LAK ΔSCF on r2SCAN geometries predicts that a Ga atom (neighbours O at 1.83, 1.85 and 1.92 Å; H at 1.61 Å; nearest metal In at 2.90 Å; 1.61 Å from the defect) at interstitial H (charge -1; as H on metal; nearest metals Ga at 1.6 Å, In at 2.2 Å, Zn at 3.5 Å, Zn at 3.8 Å and In at 4.0 Å) in InGaZnO4 (amorphous, low density, 4.75 g/cm³) (remark: not checked against measurements; a learned potential made the glass; usually not the lowest form at this charge; without the cell's charged background, about 0.2 eV higher per unit of positive charge) has a Ga 2p chemical shift in binding energy, referenced to the average of all Ga sites in the defect-free film of -0.01 eV.